{"compound": "hydrogen interstitial defect in a-Ga-Zn-O, Ga/Zn = 1/5", "system": "independent structural model 7 with 150 atoms", "method": "HSE06 + transition-state theory with r2SCAN prefactors", "remark": "a learned potential made the glass; the activation energy is too high, to judge by measurements", "log10 of the defect's diffusivity in cm²/s (charge +1, at 100 °C)": -18.8}
{"compound": "interstitial H in loosely packed, low-density amorphous InGaZnO₄ (4.75 g/cm³)", "system": "independent structural model 6 with 168 atoms", "method": "DD-PBE0 + transition-state theory with r2SCAN prefactors", "remark": "a learned potential made the glass; the activation energy is too high, to judge by measurements", "log10 of the defect's diffusivity in cm²/s (charge +1, at 100 °C)": -21.2, "log10 of the defect's diffusivity in cm²/s (charge +1, at 200 °C)": -17.2, "log10 of the defect's diffusivity in cm²/s (charge +1, at 300 °C)": -14.5}
{"compound": "interstitial H in a non-crystalline In-Sn-Zn mixed oxide (In:Sn:Zn = 1:1:1 by moles of metal)", "system": "independent structural model 2 with 150 atoms", "method": "r2SCAN + transition-state theory", "remark": "a learned potential made the glass; the activation energy is too high, to judge by measurements on In-Ga-Zn oxides", "log10 of the defect's diffusivity in cm²/s (charge +1, at 100 °C)": -20.1, "log10 of the defect's diffusivity in cm²/s (charge +1, at 200 °C)": -16.4, "log10 of the defect's diffusivity in cm²/s (charge +1, at 300 °C)": -14.0, "log10 of the defect's diffusivity in cm²/s (charge +1, at 400 °C)": -12.3}
{"compound": "interstitial H in amorphous In-Mg oxide (In:Mg = 5:1)", "system": "mean over samples", "method": "DD-PBE0 + transition-state theory with r2SCAN prefactors", "remark": "a learned potential made the glass; the activation energy is too high, to judge by measurements on In-Ga-Zn oxides", "log10 of the defect's diffusivity in cm²/s (at 100 °C, Fermi level at the conduction band minimum, with trapping at charge -1)": -18.2, "log10 of the defect's diffusivity in cm²/s (at 200 °C, Fermi level at the conduction band minimum, with trapping at charge -1)": -14.7, "log10 of the defect's diffusivity in cm²/s (at 300 °C, Fermi level at the conduction band minimum, with trapping at charge -1)": -12.5, "log10 of the defect's diffusivity in cm²/s (at 400 °C, Fermi level at the conduction band minimum, with trapping at charge -1)": -10.9}